According to DFT (r2SCAN), monoclinic TiHf$_5$C$_6$ [C2/m] has a formation energy of -1.04 eV/atom.
At the DFT (r2SCAN) level, monoclinic CuPt$_4$Ni$_5$ [C2/m] shows a magnetisation of 0.50 T and a spin polarisation at Fermi level of -55 %.